## HfCuSn (space group P63mc)
r²SCAN results
magnetic moment: 0.00 μB/atom

## Zr5In3C (space group P63/mcm)
r²SCAN results
magnetic moment: 0.00 μB/atom

## Ca3Sn2O7 (space group Cmc2_1)
r2SCANh results
magnetic moment: 0.00 μB/atom

## Sr4Ti3O10 (space group I4/mmm)
r2SCAN+rVV10 results
magnetic moment: 0.00 μB/atom

## delta-AuSn (space group P63/mmc)
rev-vdW-DF2 results
magnetic moment: 0.00 μB/atom

## Sc2SeS2 (space group Fddd)
r²SCAN results
magnetic moment: 0.00 μB/atom

## ilmenite-type MgSnO3
r2SCANh results
magnetic moment: 0.00 μB/atom

## LaCuO3 (space group R-3c)
r2SCAN+rVV10 results
magnetic moment: 0.00 μB/atom

## Ca2GaPN4 (space group Pmn2_1)
HSE06 results
magnetic moment: 0.00 μB/atom

## HgAuSeF (space group P21/m)
r²SCAN results
magnetic moment: 0.00 μB/atom

## perovskite YRuO3
r²SCAN results
magnetic moment: 0.00 μB/atom

## WNi4 (space group I4/m)
r²SCAN results
magnetic moment: 0.00 μB/atom